DFT results

Calculations on a (11-20) slab of PdBaP (about 8 Å thick (on the ordered crystal's own axes)) with GGA-PBEsol yield a WF of 3.21 eV. Calculations on a (001) slab of Pd4Cr (about 8 Å thick) with GGA-PBEsol (remark: not the ground state) yield a WF of 4.93 eV. With AM05, we obtain for tetragonal GaRh2YSi (100) (space group P4/nmm) (8.1 Å film) a WF of 3.73 eV. With vdW-DF-cx, we obtain for orthorhombic Al6Co5Ir (010) (space group Cmmm) (18.2 Å film) a WF of 4.79 eV. With HISS, we obtain for hexagonal Fe3Y2Si (10-10) (space group P6_3/mmc) (13.2 Å film) (remark: doubtful) a WF of 2.80 eV. With GGA-PBEsol, we obtain for tetragonal RhMnHf2 (110) (space group P4/mmm) (8.9 Å film) a WF of 4.25 eV. Calculations on cubic AlIrFeNb (110) (space group F-43m) (4.3 Å film) with HISS yield a WF of 4.68 eV. Calculations on the (11-20) surface of Sc4IrCoNi2 (space group R-3m) (6.6 Å film) with r2SCAN+rVV10 yield a WF of 3.91 eV.